crystal & symmetry & theory & atomic volume [Å^3/atom] \\
\hline
monoclinic Fe$_{2}$Cu$_{2}$TeO$_{6}$ & C2/m & PET-OMat-S (machine-learned potential) & 12.1 \\